DFT results

According to r²SCAN + harmonic transition-state theory, an O dangling bond (backed by one Si) near the interface of SiO2 on Si(001) (3.8 Å into the amorphous SiO2 from interface 1, total charge 0, reaction: O-H → bare O + H on a nearby anion) (remark: one path at one site in one model; a route with other bond changes is lower; only H's modes are counted; no tunnelling; not checked against measurements) has a KIE (kH/kD) of the forward reaction at 125 °C of 3.1, a KIE (kH/kD) of the forward reaction at 400 °C of 2.2, a kinetic isotope effect on the reverse rate constant, kH/kD, at 125 °C of 3.0 and a kinetic isotope effect on the reverse rate constant, kH/kD, at 400 °C of 2.1.
At the r²SCAN + harmonic transition-state theory level, a Si dangling bond backed by three C near the nitrided SiO₂/4H-SiC interface on the polar faces (0.7 Å into the 4H-SiC from interface 1, the Si face, (0001), of 4H-SiC against nitrided SiO2, total charge 0, reaction: Si-H → bare Si + H on a nearby anion) (remark: one path at one site in one model; only H's modes are counted; no tunnelling; the same calculation in HSE06 missed its lab check) shows a KIE (kH/kD) of the forward reaction at 125 °C of 0.8, a KIE (kH/kD) of the forward reaction at 400 °C of 1.0, a kinetic isotope effect on the reverse rate constant, kH/kD, at 125 °C of 1.3 and a kinetic isotope effect on the reverse rate constant, kH/kD, at 400 °C of 1.3.